Nb8Mn3Fe5 (space group Pm-3m)
functional: SCAN
remark: doubtful: it includes the strain energy of another functional's geometry
mixing enthalpy with respect to Pm-3m NbMn and Pm-3m NbFe: 13.28 meV atom⁻¹